Crystal, Symmetry, System, Theory, Remark, Result
"p(2×2)-O/Ir(111) (0.25 ML, fcc hollow)", -, "Ga atom (in Cl2Ga; bonded to 2 Cl, and to 2 Ir of the surface) of reacted GaCl3 (split into Cl2Ga (on Ir) and Cl (on Ir)), surface coverage 0.98 nm⁻²", r2SCAN on r2SCAN+rVV10 geometries, other products may be lower, "Bader charge of Ga (ground state) 1.22 e; Bader charge of Ga (with the core hole, counting its charge) 1.26 e; adsorbate's gain of Bader electrons with the core hole (which overstates the charge transfer) 0.92"
hexagonal La2O3, P-3m1, "Hf on La's site next to Y on La's site, charge 0, spin 1/2, about C1 symmetry, nucleus: Hf with 6 O at 2.10 to 2.16 Å, part of the defect, 3.78 Å from the atom with the most spin", DD-PBE0 on HSE06 geometries, the isotropic part lacks core polarization, isotropic ¹⁷⁷Hf hyperfine coupling a 14.4 MHz; axial ¹⁷⁷Hf hyperfine coupling b (A∥ = a + 2b) 0.27 MHz
cubic indium(III) oxide, -, "vanadium-on-In substitution, q = +1, S = 1/2, 6-fold coordinated In site with a mean O–In distance of 2.19 Å, approximate C2 symmetry", r2SCAN on HSE06 geometries, -, net spin on all the In atoms 0.02 electrons; net spin on all the O atoms -0.03 electrons; net spin on all the V atoms 1.00 electrons
F–Si(100)(2×1) with one Si–F bond per dimer atom, -, "surface Si atom (bonded to 3 Si, and to Si of the adsorbate; 1.5 Å below the adsorbate-free surface's top heavy atom) beside reacted Si2H6 (split into H4Si (with no bond to the surface) and FH2Si (with F from the slab, on Si)), surface coverage 0.85 nm⁻²", r2SCAN ΔSCF on r2SCAN+rVV10 geometries, "its lab check passed, but had no case like this; other products may be lower", "core-level Si 2p3/2 binding energy (from the vacuum level of the adsorbate-free surface, calibrated to one measured line) 105.46 eV; core-level Si 2p3/2 binding-energy shift (relative to the substrate's own line) -0.08 eV; initial-state part of the Si 2p3/2 shift (relative to the substrate's own line) -0.23 eV; final-state (screening) part of the Si 2p3/2 shift (relative to the substrate's own line) 0.15 eV"
trigonal Ni₂Al₃, P-3m1, "Sc diffusion by exchange with a vacancy, Sc substituting for Ni together with an Ni vacancy as the initial state, whose lowest-energy solute-vacancy complex places Sc on an Al site", RPBE on r2SCAN geometries, the same calculation in r2SCAN missed its lab check; may not be converged with the cell's size; an upper bound, activation energy of diffusion at a fixed vacancy concentration 0.81 eV
MnCl₂ surface with (10-14) orientation, -, "reaction MnI* + Cl* + HI(g) → MnI2* + HCl(g) at a top Mn atom (originally bonded to 5 Cl), lateral cell area of 1.58 nm²", rev-vdW-DF2//r2SCAN+rVV10, not checked against measurements, reaction energy of the ligand's uptake -0.09 eV
"monoclinic Hf₀.₅Zr₀.₅O₂, space group P21/c, with Y on 6.25% and P on 6.25% of cation sites", -, "zero pressure, one Hf₁₄Zr₁₄Y₂P₂O₆₄ SQS", r2SCAN, not checked against measurements, shortest edge of the pseudocubic cell 5.177 Å; middle edge of the pseudocubic cell 5.187 Å; longest edge of the pseudocubic cell 5.386 Å
hexagonal gallium(III) nitride, -, "vacant Ga site next to a Be-on-Ga substitution (Va_Ga–Be_Ga), total magnetization (μB): 2 for q = -2, 1 for q = -3", r2SCAN, "the pair isn't bound at some charges; from an extrapolated curve; such barriers missed their lab check, and real ones can be far lower", classical capture barrier from the configuration-coordinate curves (electron capture at charge -2) 0.03 eV
α-cristobalite SiO2(101) with 4.9 single silanols per nm², -, "band of the antisymmetric Si-C stretch of CH3 bonded to Si (mixed with the rock of CH3 bonded to Si; one mode per cell) at the reacting site after the step O-H* + SiMe3(NMe2) → O-SiMe3* + HNMe2, 1.6 nm² cell", PBEsol, "not checked against measurements; the product may have lower forms; less sure, as it couples to atoms that were held; rough, from few k-points", "infrared intensity (per cell, summed over both in-plane directions) 120 km/mol"
(CH₃)₂NNH₂(ads) on F-precovered Ru(0001) with an F areal density of 11.8 × 10^14 cm⁻², -, simulation cell of 1.02 nm² in the surface plane, rev-vdW-DF2, -, net Bader charge on the adsorbate 0.82 e; work function change on adsorption -1.82 eV; highest harmonic wavenumber of the adsorbate 3143 cm-1
diffusion of the pair of substitutional Al and a vacancy on Ta sites along the (11-22) twin boundary in WC-type TaN, -, -, r2SCAN, not checked against measurements, migration barrier (along [1-100]) 2.68 eV; migration barrier (along [11-2-3]) 2.63 eV
monoclinic zirconium dioxide, -, "Au-on-Zr substitution (Au_Zr), μ_tot(q = +2) = 1 μB, μ_tot(q = +1) = 0 μB, q = +1 in a metastable atomic configuration", DD-r2SCAN, -, mass-weighted displacement ΔQ between the charge states (+2/+1) 2.47 amu^½ Å; largest displacement of an atom between the charge states (+2/+1) 0.14 Å
amorphous indium zinc oxide with an atomic In:Zn ratio of 1:5, -, "Zn atom (neighbours O at 1.92, 1.94 and 2.14 Å; H at 1.62 Å; nearest metal Zn at 2.66 Å; 1.62 Å from the defect) at interstitial H (charge -1; as H on metal; nearest metals Zn at 1.6 Å, Zn at 1.9 Å, Zn at 2.1 Å, Zn at 3.0 Å and Zn at 3.1 Å)", LAK ΔSCF on r2SCAN geometries, "not checked against measurements; a learned potential made the glass; usually not the lowest form at this charge; without the cell's charged background, about 0.2 eV higher per unit of positive charge", core-level Zn 2p binding-energy shift (relative to its element's mean in the defect-free film) 0.18 eV
otherwise chlorine-terminated Si(001)-2×1 surface, -, "reaction I* + H* → HI(g) (recombinative desorption) at the two atoms of one dimer (Ge-I and Ge-H), periodic cell with a 2.36 nm² cross section", r2SCAN+rVV10, so low a frequency is only rough, lower bound on the transition state's imaginary frequency 86 cm-1
zinc blende gallium(III) phosphide, F-43m, "Ge-on-P substitution (Ge_P), charge 0, spin 1/2, about C1 symmetry, nucleus: Ga with 3 P at 2.34 to 2.36 Å and 1 Ge at 2.52 Å, 2.52 Å from the atom with the most spin", DD-PBE0 on HSE06 geometries, sensitive to the k-mesh, net spin on the atom (in its Voronoi cell) 0.111 electrons
β-Si3N4(0001) with 6.0 NH2 and 6.0 NH per nm², -, "etch step (*N)2(*NH)SiF + HF(g) + NH3(g) → (*N)2SiF2···*NH2 + NH3(g) (HF adding across the Si-N back bond (to *NH), with NH3 as the proton's relay), 1.50 nm² cell", r2SCAN+rVV10, -, zero-point correction to the activation barrier (from the adsorbed state) -0.05 eV; zero-point correction to the transition-state energy (relative to the separated reactants) 0.09 eV; zero-point correction to the co-adsorption energy of both molecules before reaction 0.14 eV; zero-point correction to the reaction energy (from the separated reactants to the separated products) 0.14 eV
the reaction ZrBr* + H* → Zr* + HBr* on Al-terminated D023-ZrAl3(110), -, -, optB88-vdW//rev-vdW-DF2, the same calculation in rev-vdW-DF2 missed its lab check; a lower minimum lies just before the saddle; the top lies below the separated reactants or products, activation barrier from the separately adsorbed reactants 2.66 eV
amorphous 1:4:1 indium-gallium-zinc oxide, -, "Ga atom (bonded to 5 O; 3.29 Å from the defect) at interstitial H (charge -1; as H on metal; nearest metals In at 1.8 Å, In at 3.0 Å, Ga at 3.1 Å, Ga at 3.2 Å and Ga at 3.2 Å)", r2SCAN, "not checked against measurements; a learned potential made the glass; usually not the lowest form at this charge; includes a lasting rearrangement of the glass; without the cell's charged background, about 0.2 eV higher per unit of positive charge; with the core hole its sign may differ", initial-state Ga 1s binding-energy shift (relative to its element's mean in the defect-free film) -0.12 eV; initial-state Ga 1s binding-energy shift (relative to the same atom without the defect) 0.10 eV
luzonite-type Ga₃AlAs₄, -, "K-on-Ga substitution (K_Ga), atomically ordered alloy", HSE06, -, transition level above valence band (+1/0) 0.28 eV; transition level below conduction band (+1/0) 1.40 eV
reaction Si₂H₆* + Br* → SiH₃SiH₂* + HBr* on Si-terminated tetragonal WSi₂(112) precovered with 6.4 Br per nm², -, simulation cell of 1.24 nm² in the surface plane, harmonic transition-state theory on optB88-vdW//rev-vdW-DF2, "the same calculation in rev-vdW-DF2 missed its lab check on clean surfaces' barriers; the surface itself rearranges; the layer rearranges into a higher form than its reference, and a lower one may exist; the layer has a lower arrangement that the search missed", "log10 of the forward rate constant in s⁻¹ (200 °C, per site at unit coverages) -10.5; log10 of the forward rate constant in s⁻¹ (300 °C, per site at unit coverages) -6.5; log10 of the forward rate constant in s⁻¹ (400 °C, per site at unit coverages) -3.7"
ZnInGaO4, R3m, "Sc on Zn's site, ordered model, charge +1, no free-carrier scattering, 1e20 defects/cm³", PBEsol (partly with r2SCAN force constants) + T-matrix and Boltzmann transport, "the same calculation in r2SCAN missed its lab check on dopants that give free carriers; the defect's scattering is probably a little low; the real, disordered material conducts heat much less well", mean phonon-defect scattering rate (0.5 THz) 0.0039 ns⁻¹; mean phonon-defect scattering rate (1 THz) 0.056 ns⁻¹; mean phonon-defect scattering rate (1.5 THz) 0.30 ns⁻¹; mean phonon-defect scattering rate (2 THz) 1.2 ns⁻¹
zinc-blende GaSb, F-43m, "Be on Ga's site next to Ga on Sb's site, charge -1, C3v symmetry, further mode above the host's phonon bands: the 2nd highest of 2, largest on a Ga with 3 Ga as neighbours", r2SCAN, -, harmonic wavenumber 268 cm-1
the reactant complex of the gas-phase ligand exchange SnH2(CH3)2 + BH3 → SnH3(CH3) + BH2CH3, -, singlet, PBE0-D3(BJ)//ωB97X-D3(BJ), not checked against measurements, enthalpy at 298 K relative to the separated reactants -85.2 kJ/mol
AlH(CH₃)₂_ad on the mixed Al–Ni termination of NiAl(110) already covered by Ni adatoms at an areal density of 22.4 nm⁻², -, simulation cell of 0.94 nm² in the surface plane, rev-vdW-DF2, "the surface itself rearranges; the program warned about an electronic state; the layer rearranges into a higher form than its reference, and a lower one may exist; an adsorbed state may be short-lived; it may split as it lands", shortest bond from adsorbate Al to surface Ni 2.44 Å; shortest bond from adsorbate C to surface Ni 2.00 Å; shortest bond from adsorbate H to surface Ni 1.56 Å; longest Al-C bond length within the adsorbate 2.23 Å; Al-H bond length within the adsorbate 1.83 Å